Simulation summary

H8La2Mg [Immm] by r2SCAN -> energy separation between the two highest valence bands 0.68 eV
Pd4Pt4W [I4/mmm] by r2SCAN -> E_form -0.2 eV atom⁻¹
BaSrPd2In4 [Amm2] by r2SCAN -> R at λ = 450 nm 53 %, R at λ = 550 nm 53 %, R at λ = 633 nm 51 %, R at λ = 650 nm 51 %
CGeMnSc2 [P4/mmm] by r2SCAN -> Bader volume averaged over Sc sites 10.8 Å3, Bader volume averaged over Mn sites 14.1 Å3, Bader volume averaged over Ge sites 29.9 Å3, Bader volume averaged over C sites 14.5 Å3
CaCd2F9K3 [P-3m1] by r2SCAN -> V/N 17 Å3/atom
Cl6FrPa [R-3m] by HSE06 -> calculated smallest valence-to-conduction band separation at the same k-point 4.18 eV, bandgap calculated with spin–orbit coupling (SOC) 3.99 eV, calculated lowest direct bandgap including spin-orbit interaction 3.99 eV
ordered Hg0.25Cd0.75Se [Pmn2_1] by r2SCAN+rVV10 -> Bader volume averaged over Hg sites 27.1 Å3, Bader volume averaged over Cd sites 22.2 Å3, Bader volume averaged over Se sites 33.7 Å3
Ca2Mg2Cu3 [C2/m] by r2SCAN -> V/N 22 Å3/atom
MnO3Se [P2_1/c] by r2SCAN+U -> minimum selenium–oxygen bond distance d_min 1.68 Å, minimum manganese–oxygen bond distance d_min 2.10 Å
NbPt2Zn [P4/mmm] by r2SCAN -> principal EFG component V_zz at the Zn site -0.29 ×10²¹ V/m², Zn-site field-gradient asymmetry parameter 0.00, magnitude of C_Q(Zn) 0.841 MHz, highest NQR transition frequency for Zn 0.252 MHz
Cl2F2Ta [Immm] by HSE06 -> calculated smallest valence-to-conduction band separation at the same k-point 3.26 eV, bandgap calculated with spin–orbit coupling (SOC) 3.05 eV, calculated lowest direct bandgap including spin-orbit interaction 3.22 eV
UFeGa [P-62m] by r2SCAN -> V/N 17 Å3/atom